First-principles data

| compound | space group | case | theory | remark | anisotropic hyperfine constant b of ⁹³Nb (A∥ = a + 2b) [MHz] |
|---|---|---|---|---|---|
| m-ZrO2 | - | Nb_Zr–Sc_Zr complex, charge -1, spin 1/2, about C1 symmetry, nucleus: Nb with 7 O at 1.96 to 2.31 Å, part of the defect and with the most spin | PBEsol on HSE06 geometries | transition-metal guests' couplings missed their lab check; the orbital term is left out, and may be large | 93.5 |
| magnesium oxide (MgO) | Fm-3m | Nb_Mg, charge +1, spin 1, about D4h symmetry, nucleus: Nb with 6 O at 2.11 to 2.18 Å, part of the defect and with the most spin | DD-PBE0 on HSE06 geometries | transition-metal guests' couplings missed their lab check; the orbital term is left out, and may be large | 49.0 |
| monoclinic HfO2 | P2_1/c | Nb_Hf–F_i complex, charge -1, spin 1/2, about C1 symmetry, nucleus: Nb with 7 O at 2.02 to 2.35 Å and 1 F at 2.50 Å, part of the defect and with the most spin | r2SCAN on HSE06 geometries | transition-metal guests' couplings missed their lab check; the orbital term is left out, and may be large; in a test radical the isotropic part was over 25% off the all-electron value | -84.9 |